Simulation summary

When Ga5As3Se3 (space group Pmm2) is calculated with HSE06 hybrid DFT, the mean atomic volume is 24.3 A^3/atom.